Simulation summary

compound & system & theory & remark & result \\
\hline
indium gallium oxide (amorphous, 1 In per 1 Ga) & O atom (bonded to 2 In and 2 Ga; to 2 In and 1 Ga without the defect; 3.39 Å from the defect) at an O vacancy (charge +2; the missing O was bonded to 1 In and 2 Ga; nearest metals Ga at 1.8 Å, In at 1.9 Å, Ga at 2.9 Å, Ga at 3.2 Å and In at 3.7 Å) & DFT-r2SCAN & such values missed their lab check; a learned potential made the glass & C_Q (e²qQ/h) of ¹⁷O 2.57 MHz; η$_Q$ 0.49 \\
bare Ta(110) & surface Ta atom (bonded to H and 10 Ta, and to 2 C of the adsorbate; 0.1 Å above the adsorbate-free surface's top heavy atom) beside reacted ZnEt2 (split into C2H5Zn (on Ta) and C2H5 (on Ta)), coverage 0.81 per nm² & RPBE ΔSCF on r²SCAN+rVV10 geometries & its lab check passed, but had no case like this; other products may be lower & binding energy of the Ta 4f7/2 photoemission line (zero at the Fermi level, calibrated using one measured line) 22.09 eV; E$_B$(Ta 4f7/2) − E$_B$(substrate Ta 4f7/2) 0.53 eV \\
amorphous Ta$_2$O$_5$ bearing 4.7 OH groups per square nanometer & C atom (in C6H17HfN2O; bonded to 2 H, N and C; one of 2 alike) of the adsorbed product of the step O-Hf(NEtMe)3* + H2O → O-Hf(NEtMe)2(OH)* + HNEtMe (earlier: Hf(NEtMe)4 binds at O-H and loses NEtMe as HNEtMe), coverage = 0.79/nm2 & PBEsol ΔSCF on r²SCAN+rVV10 geometries & its lab check passed, but had no case like this; one small patch, and a learned potential made the glass; the surface is metastable, as it has a lower form; the product may have lower forms & C 1s binding energy (referenced to the vacuum level of the adsorbate-free surface, calibrated to one measured line) 290.00 eV \\
amorphous In-Zn oxide (In:Zn = 1:2) & O atom (neighbours Zn at 1.94 Å (which has 4 O), Zn at 1.98 Å (4 O), Zn at 2.00 Å (4 O), In at 2.16 Å (6 O)), defect-free, quenched sample 3 & HSE06 ΔSCF on r²SCAN geometries & not checked against measurements; a learned potential made the glass & O 1s binding energy relative to the average for oxygen in the defect-free film 0.43 eV \\